First-principles data

C on O's site next to interstitial K in α-quartz SiO2 in P3221 (net spin 1 μB at charge 0 and 0 μB at charge -1) was studied in DD-r2SCAN, where its configuration coordinate displacement ΔQ for the 0/-1 transition equals 1.61 amu^½ Å and its maximum displacement of any atom between the q = 0 and q = -1 geometries equals 0.09 Å.
Within one-shot HSE06 on r2SCAN+rVV10 orbitals and geometries, an unsupported (011) nanosheet comprising 8 cationic layers of orthorhombic Pbcn-HfO2 (Miller indices referred to a 4.9 × 5.7 × 5.2 Å cell, 3 H2O adsorbed per 38 Å² surface cell on each side) (remark: the same calculation in r2SCAN+rVV10 missed its lab check) is found to have a specific surface energy (mean of both faces, relative to the crystal and free H2O at 0 K) of -0.04 J/m2 and a reaction energy per H2O taken up by the bare film (negative if exothermic) of -1.381 eV.
One impact of a neutral 25 eV Ar atom on clean Si(100)-p(2×2) asymmetric-dimer surface after addition of 8.5 F/nm² (θ = 0°, impact point 0.1 Å from the uppermost Si atom, impact parameter 0.78 Å to an F at +1.4 Å and 0.10 Å to an Si at 0 Å relative to the top, Ts = 0 K) was studied in PBEsol on r2SCAN geometries (remark: not checked against measurements; one trajectory, not a mean), where its net energy change of the relaxed slab plus any departed species at rest, relative to the pristine slab and the free projectile equals 3.14 eV.